HSE06 on r²SCAN+rVV10 geometries predicts that lanthanum and tantalum co-doped HfO2, monoclinic P21/c polymorph, 6.25% and 6.25% of cation sites respectively (lattice-matched to the polar phase's (001) plane under +2% biaxial strain, own minimum-energy orientation, cation disorder from a single Hf28La2Ta2O64 SQS) (remark: not checked against measurements) has a highest occupied level relative to that of the polar Pca2_1 film, aligned at the anions of 0.07 eV and a CBO with respect to the polar Pca21 film, aligned at the anions of -0.07 eV.
rev-vdW-DF2//r²SCAN+rVV10 predicts that the reaction O(surface) + H2S(g) → S(surface) + H2O(g) on initially bare α-MoO3(010), after replacing 3.1 O per nm² by S (1.29 nm^2 surface supercell) (remark: not checked against measurements; the slab may be too thin) has an average ΔE of reaction over the coverage range from zero to the present coverage of -0.15 eV and a mean ΔE_rxn from 1.5 nm⁻² up to this coverage of -0.15 eV.
HISS + transition-state theory with r²SCAN prefactors gives H_i defect in amorphous In-Ga-Zn oxide, cation ratio In:Ga:Zn = 2:1:1 (structure 3, 171 atoms per cell) (remark: a learned potential made the glass; the activation energy is too high, to judge by measurements) a log10(D [cm²/s]) (q = +1, T = 100 °C) of -20.4, a log10(D [cm²/s]) (q = +1, T = 200 °C) of -16.0, a log10(D [cm²/s]) (q = +1, T = 300 °C) of -13.1 and a log10(D [cm²/s]) (q = +1, T = 400 °C) of -11.2.
LC-ωPBE-D3(BJ)/SMD//B3LYP-D4 gives HCl-induced Ge–N bond rupture in the oxidized germanium nitride surface model GeF3-NH2 under aqueous conditions (associative route in 1 M pre-associated etchant with 3 extra explicit solvent waters) (remark: this method missed its lab check) a Gibbs free energy of activation ΔG‡ at 25 °C for the greatest climb from the reactants or any previously reached minimum of 87.7 kJ mol⁻¹ and a base-10 logarithm of the per-bond Eyring rate in s⁻¹ at 25 °C and a pre-associated etchant concentration of 1 mol L⁻¹ of -2.6.
ωB97X-D3(BJ) gives the homogeneous gas reaction in which IrCl(CO)3 oxidatively adds SiH2Cl2 to afford IrH(SiHCl2)Cl(CO)3 a q(Ir) (Hirshfeld, product) of 0.04 e.
r²SCAN+rVV10 gives ZrCl4 on Pt(111) bearing a (2×2) quarter layer of O at fcc sites (0.94 intact molecules per nm²) (remark: a bond of the surface opens) a shortest bond from adsorbate Zr to surface Pt of 3.23 angstrom, a shortest bond from adsorbate Cl to surface Pt of 2.42 angstrom, a shortest bond from adsorbate Zr to surface O of 1.86 angstrom and a largest adsorption-induced change in Zr-Cl bond length of 0.251 angstrom.
TASK predicts that interstitial O near the interface of HfO2/SiO2 on Si(110) (2.3 Å into the amorphous HfO2 from interface 3, the second interface of SiO2 with HfO2, bonded to 3 Hf + 1 O at charge 0, bonded to 2 Hf at charge -2) (remark: one site in one model; one charge is only metastable; not converged with the cell's size; the same calculation in HSE06 missed its lab check) has a (0/-2) charge transition level above the Si VBM of -1.12 eV.
harmonic transition-state theory on optB88-vdW//rev-vdW-DF2 predicts that the reaction Ir(EtCp)(cod)* + O* → Ir(EtCp)* + cyclo[CH(O)CH2CH2CHCHCH2CH2CH]* on Ir(211) (cod: 1,5-cyclooctadiene) (remark: the same calculation in rev-vdW-DF2 missed its lab check on barriers; an adsorbate's ring lies on the surface, and has nearly left its metal; the barrier may be far too high, as the path may not begin at the reactant's lowest pose; only an estimate, as no saddle converged) has a log10 k_fwd (s⁻¹ per site, unit coverages) at 200 °C of -13.1, a log10 k_fwd (s⁻¹ per site, unit coverages) at 300 °C of -8.2, a log10 k_fwd (s⁻¹ per site, unit coverages) at 400 °C of -4.7 and a common logarithm of the rate constant of the back reaction in s⁻¹ per site, at 300 °C and unit coverages of -14.5.
HISS predicts that V_Ga–Mg_Ga in wurtzite GaN in P6_3mc, no. 186 (total magnetic moment 0 μB for q = 0 and 1 μB for q = -1, metastable configuration at q = -1) (remark: this method missed its lab check) has a trap level E_t − E_v (0/1-) of 2.25 eV and a trap depth E_c − E_t (0/1-) of 1.81 eV.
HSE06 on r²SCAN geometries predicts that a Ga atom (with a share of the trapped electrons; neighbours O at 1.86, 1.89 and 1.91 Å; nearest metal Ga at 2.40 Å; 1.43 Å from the defect) at an O vacancy with one H 2.2 Å away (charge -1; as H on metal; the missing O was bonded to 2 Ga and 1 Zn; the metals nearest to the vacant site are Ga at 1.4 Å, Ga at 1.6 Å, Zn at 2.4 Å, Ga at 2.7 Å and Zn at 3.1 Å) in amorphous Ga-Zn oxide (Ga:Zn = 5:1) (remark: such values missed their lab check; a learned potential made the glass; metals trap two of the electrons; the sign means little, as η is near 1) has a quadrupole interaction constant C_Q of the ⁷¹Ga nucleus of -16.1 MHz and an EFG tensor asymmetry of 0.94.
DFT-r2SCAN predicts that interstitial P in CoAl in Pm-3m (under 1 bar of P2, if no compound forms) (remark: not checked against measurements; run without spin, though r2SCAN would give the crystal moments; the small cell strains the interstitial, raising its energy) has a base-10 logarithm of the solid solubility of phosphorus at 100 °C in atoms per matrix atom of -77.4, a base-10 logarithm of the solid solubility of phosphorus at 400 °C in atoms per matrix atom of -44.7 and a base-10 logarithm of the solid solubility of phosphorus at 800 °C in atoms per matrix atom of -29.5.
r²SCAN+rVV10 predicts that a Pca2_1 HfO2 (001) slab in vacuum (6 cation layers) (polar axis along c, 1×2 supercell, positive face with 2 added OH⁻ and negative face with 2 added H⁺, 1 substitutional La on Hf and 1 substitutional F on O per 52 Å² cell, dopants in the outermost cation plane on the negative side) (remark: not checked against measurements) has a mean doping-induced bond-vector change in cation layer 1 from the positive polar face of 0.00 angstrom, a mean doping-induced bond-vector change in cation layer 2 from the positive polar face of 0.01 angstrom, a mean doping-induced bond-vector change in cation layer 3 from the positive polar face of 0.02 angstrom, a mean doping-induced bond-vector change in cation layer 4 from the positive polar face of 0.05 angstrom, a mean doping-induced bond-vector change in cation layer 5 from the positive polar face of 0.17 angstrom and a mean doping-induced bond-vector change in cation layer 6 from the positive polar face of 0.39 angstrom.
HISS predicts that V_O with 2 N substituted for 2 adjacent O near the amorphous SiO2/amorphous InGaZnO4 interface (model 2) (0.5 Å deep in a-InGaZnO4, measured from interface 2) (remark: one site in one model; a metastable level in HSE06; involves a charge at which two N have bonded as N2 or its anion; the defect moves or rebonds away from this site; a nearby site is lower; a lower state of another sort isn't counted; includes a wider rearrangement of the stack; an unsure charge correction; the same calculation in HSE06 missed its lab check) has a (+5/+4) charge transition level above the a-InGaZnO4 VBM of 2.08 eV.
PBEsol ΔSCF on r²SCAN geometries gives H_i–F_O in wurtzite BeO (charge -2, atom: Be with 1 H at 1.40 Å, 3 O at 1.71 to 1.93 Å, 1 F at 1.75 Å and 2 Be at 2.07 to 2.20 Å, 1.4 Å from the defect) (remark: such values missed their lab check, which had only other elements) a Be 1s core-electron binding energy shift (ΔCEBE) relative to the pristine lattice of -2.01 eV.
rev-vdW-DF2 gives CO-precovered Mo(110) (12.5 CO per nm²) with adsorbed CH2OH (cell cross-section 1.12 nm^2) a shortest C–Mo bond length between adsorbate and surface of 2.33 angstrom, a shortest H–Mo bond length between adsorbate and surface of 2.04 angstrom, a shortest O–Mo bond length between adsorbate and surface of 2.21 angstrom, a maximum C–H bond distance in the adsorbate of 1.12 angstrom, a C–O bond length in the adsorbate of 1.45 angstrom and an O–H bond length in the adsorbate of 0.99 angstrom.
DFT-r2SCAN predicts that decohesion between adjacent (110) planes in CdSe in F-43m, no. 216 (interlayer spacing 2.17 Å at the cut, mixed Cd/Se termination on both faces) has a decohesion energy without relaxation at a separation of 0.15 Å beyond the equilibrium interplanar spacing of 0.037 J m⁻², a decohesion energy without relaxation at a separation of 0.3 Å beyond the equilibrium interplanar spacing of 0.126 J m⁻², a decohesion energy without relaxation at a separation of 0.45 Å beyond the equilibrium interplanar spacing of 0.241 J m⁻², a decohesion energy without relaxation at a separation of 0.6 Å beyond the equilibrium interplanar spacing of 0.366 J m⁻², a decohesion energy without relaxation at a separation of 0.8 Å beyond the equilibrium interplanar spacing of 0.530 J m⁻² and a decohesion energy without relaxation at a separation of 1.05 Å beyond the equilibrium interplanar spacing of 0.710 J m⁻².